Simulation summary

r²SCAN+rVV10 predicts that C11H18N2O2 [#2] has a formation enthalpy of -0.27 eV/atom.
DFT-r2SCAN predicts that HfTiGe [#189] has a plasma energy of 2.73 eV, a vF,rms of 3.40 ×10⁵ m/s, an interconnect figure of merit ρλ of 23.0 ×10⁻¹⁶ Ω m², an ωp,min of 1.76 eV, a largest intraband plasma frequency of 4.03 eV and a product of bulk resistivity and mean free path (ρ0λ) along the optimal axis of 10.4 ×10⁻¹⁶ Ω m².